Compound; Space group; System; Functional; Result
α-germanium; -; C_Ge–V_Ge complex, at the measured lattice, charge -3, spin 1/2, about Cs symmetry, nucleus: Ge with 1 C at 1.99 Å and 3 Ge at 2.49 to 2.51 Å, 1.99 Å from the atom with the most spin, mean of 3 alike; HSE06; "net spin on the atom (in its Voronoi cell) -0.012 electrons; net s spin on the atom (in its PAW sphere) -0.004 electrons; net p spin on the atom (in its PAW sphere) -0.019 electrons; net d spin on the atom (in its PAW sphere) 0.010 electrons"
4H-silicon carbide; -; pair made of a vanadium atom occupying a silicon lattice site and an interstitial hydrogen atom, 4H polytype, charge +1, spin 1/2, on the quasi-cubic site of Si, about C1 symmetry, nucleus: C with 4 Si at 1.85 to 1.89 Å, 3.95 Å from the atom with the most spin; r²SCAN on HSE06 geometries; net spin on the atom (in its Voronoi cell) 0.011 electrons
monoclinic HfO2; P21/c; Nb on Hf's site next to Sc on Hf's site, charge -1, spin 1/2, about C1 symmetry, nucleus: Hf with 7 O at 2.05 to 2.25 Å, 3.4 Å from the atom with the most spin; DD-PBE0 on HSE06 geometries; net spin on the atom (in its Voronoi cell) 0.006 electrons
alpha-Al2O3; R-3c; Ca on Al's site next to Hf on Al's site, charge +1, spin 1/2, about C1 symmetry, nucleus: Hf with 6 O at 2.00 to 2.07 Å, part of the defect, 5.35 Å from the atom with the most spin; HSE06; net spin on the atom (in its Voronoi cell) 0.000 electrons